Computed values

RPBE//rev-vdW-DF2 run on surface reaction H2O* + Cl* ⟶ HCl* + OH* on the Rh(100) slab (remark: only an estimate, as no saddle converged; a reactant or product has no intact minimum) finished: reaction barrier referenced to the separately adsorbed reactants = 1.64 eV
ωB97X-D3(BJ) run on gas-phase formation of Rh(SiHCl2)(PF3)2 and HCl from RhCl(PF3)2 and SiH2Cl2 by silylation (remark: an atom bridges the metal and another atom in the product) finished: length of the new rhodium–silicon bond in the first reaction product = 2.26 Å, Mayer's bond order for the new rhodium-silicon bond in the first-listed product = 0.88, Hirshfeld charge of Rh in the first product = -0.04 e
HSE06 hybrid DFT run on monoclinic ordered Sc0.125Al0.875N [Cm], vanadium at the aluminum position, ordered compound, not a random alloy, Wyckoff site 2a, 4 × N at d_avg = 1.91 Å, Δμi = 0 for every element i (relative to the pure element) (remark: a hybrid suits this metal reservoir poorly; not checked against measurements) finished: defect formation energy at the valence band maximum (q = -2) = 10.48 eV
RPBE on r2SCAN+rVV10 geometries run on Rh(111)/Pca2_1-Hf0.5Zr0.5O2(111)/Rh(111) junction in short circuit, 6 cation planes thick, ordered alloy, fcc Rh strained to fit the film, abrupt single-domain model, polarization counted from cubic fluorite, with 1 O removed for each outermost cation at its top interface, polarized toward the top interface (remark: not checked against measurements) finished: change in electron barrier height at the top interface relative to the stoichiometric interface = -0.72 eV
r2SCAN meta-GGA run on a-In–Ga–Zn–O with cation ratio In:Ga:Zn = 1:2:1, In atom (with a share of the trapped electrons; neighbours O at 2.12, 2.15, 2.18 and 2.44 Å; nearest metal In at 2.84 Å; 4.49 Å from the defect) at interstitial H (charge -1; as a hydroxyl; nearest metals Ga at 2.3 Å, Ga at 2.3 Å, Zn at 2.8 Å, Zn at 3.0 Å and In at 3.0 Å) (remark: such values missed their lab check, which had only other elements; a learned potential made the glass; metals trap two of the electrons, and in HSE06 such forms are almost never as stable as charge +1; includes a lasting rearrangement of the glass) finished: indium-115 quadrupolar coupling C_Q = 397 MHz, asymmetry parameter η of the electric field gradient tensor = 0.07
dielectric-dependent r2SCAN hybrid on r2SCAN geometries run on hexagonal silicon carbide (SiC) [P63mc], arsenic on the silicon sublattice at the Si core of a basal 90° Shockley partial, 4H polytype, Burgers vector 1/3⟨1-100⟩, line along ⟨11-20⟩, glide plane (0001), core structure: glide set, with the double-period reconstruction, one defect per 12.3 Å of line (remark: the same calculation in r2SCAN missed its lab check in Si) finished: segregation energy to the dislocation for charge state +1, sign chosen so that positive means attraction = 0.95 eV
HSE06 hybrid DFT run on diamond cubic Si [Fd-3m], Au on Si's site next to Ge on Si's site, charge 0, spin 3/2, about C3v symmetry, nucleus: Si with 4 Si at 2.35 to 2.36 Å, 5.91 Å from the atom with the most spin, mean of 3 alike (remark: the ground state is unsure; the isotropic part lacks core polarization) finished: ²⁹Si isotropic hf coupling (Axx + Ayy + Azz)/3 = -7.40 MHz, axial spin-dipolar term b of the ²⁹Si A-tensor (A∥ = a_iso + 2b) = -1.54 MHz
HSE06 on r2SCAN geometries run on amorphous In-Zn oxide (In:Zn = 1:3), In atom (bonded to 5 O; 3.31 Å from the defect) at an O vacancy holding one H (charge +1; as H on metal; the missing O was bonded to 1 In and 3 Zn; nearest metals In at 1.8 Å, Zn at 2.1 Å, Zn at 2.2 Å, Zn at 2.2 Å and In at 3.3 Å) (remark: such values missed their lab check, which had only other elements; a learned potential made the glass) finished: indium-115 quadrupolar coupling C_Q = 305 MHz